Calculations on Sr2IrPdN2 (space group Pmmm) with r2SCAN yield a theoretical density of 7.450 g/cc, a mean nearest-neighbor separation of 2.165 Å, a lattice parameter a of 3.741 Å, a lattice parameter b of 3.895 Å, a lattice parameter c of 7.678 Å and a mean distance between the palladium site and the 2 closest atoms of 1.948 Å.
With TM, we obtain for Al3AgIr2Zr3 (space group P-62m, hexagonal) a density of electronic states g(E) within roughly 0.2 eV on either side of the Fermi level of 0.280 states/eV per atom.
Calculations on CaTa2O6 (space group C2/m) with SevenNet-l3i5 (machine-learned potential) (remark: without LO-TO splitting) yield a highest phonon wavenumber at q = 0 (without LO–TO splitting) of 824 1/cm.
With r2SCAN+D3(BJ), we obtain for GaSeCl (space group P2_1/m, monoclinic) a theoretical density of 3.911 g/cc, a mean nearest-neighbor separation of 2.235 Å, a lattice parameter a of 5.492 Å, a lattice parameter b of 3.796 Å, a lattice parameter c of 7.500 Å and an interaxial angle β in the conventional cell of 90.75 °. In experiments on GaSeCl (phase not stated), the density is 3.54 g/cm³.
Calculations on CaSiO2S (space group P4mm, tetragonal) with PBEsol yield a lowest Γ-point phonon frequency excluding acoustic modes (imaginary reported as negative) of 200.8 1/cm.
With PBEsol, we obtain for ZnMg3N (space group Pm-3m, cubic) a bulk modulus K of 75 GPa.
With r2SCAN, we obtain for La2NiZn (space group R3m) a theoretical density of 6.475 g/cc, a mean nearest-neighbor separation of 2.772 Å, a lattice parameter a of 4.371 Å, a lattice parameter c of 18.69 Å and a mean distance between the zinc site and the 3 closest atoms of 2.525 Å.
Calculations on Hg3SeTe2 (space group P-4m2, tetragonal) with PBEsol (remark: metallic, and in good metals electrons carry most of the heat; the lattice part leaves out scattering by electrons, so may be too high) yield a lowest Γ-point phonon frequency excluding acoustic modes (imaginary reported as negative) of 16.17 1/cm, a lattice thermal conductivity (κ_xx + κ_yy + κ_zz)/3 at room temperature of 0.694 W/(m·K), a κ_L (⊥ c, 300 K) of 0.752 W/(m·K), a phonon thermal conductivity along the c-axis at room temperature of 0.577 W/(m·K) and a directionally averaged lattice thermal conductivity at room temperature without isotope scattering of 0.695 W/(m·K).
With PBEsol, we obtain for AuPdZr4 (space group Cmmm, orthorhombic) a bulk modulus K of 133 GPa.
Calculations on MgCd4S3Te2 (space group R3m, rhombohedral) with PBEsol yield a formation energy from the elements of -0.64 eV per atom.
With PET-OMat-S (machine-learned potential), we obtain for Ga2MoVHf2 (space group P-4m2, tetragonal) a C44 of 82.08 GPa and a ν_VRH of 0.343.
With HSE06, we obtain for YK2O6I (space group Fm-3m, cubic) (+1% biaxial strain in the (001) plane) a mean atomic volume of 14.1 Å3/atom.
With PBEsol, we obtain for Hf4N3O (space group Cmmm, orthorhombic) a Debye temperature from elastic constants of 446.3 K.
With PBEsol, we obtain for Al4In2N3As3 (space group P3m1, trigonal) (remark: without LO-TO splitting) a highest phonon wavenumber at q = 0 (without LO–TO splitting) of 697 1/cm.
With PBEsol, we obtain for BiZnTe (space group Pmn2_1, orthorhombic) (on the lattice of NiBiTe) (remark: without LO-TO splitting) a highest phonon wavenumber at q = 0 (without LO–TO splitting) of 230 1/cm.
With PET-OMat-S (machine-learned potential), we obtain for GaZnLa2 (space group P4/mmm, tetragonal) a C44 of 32.89 GPa, a ν_VRH of 0.279, a polycrystalline P-wave velocity of 3.502 km/s, a polycrystalline shear wave velocity of 1.938 km/s and a Debye temperature from elastic constants of 214.8 K.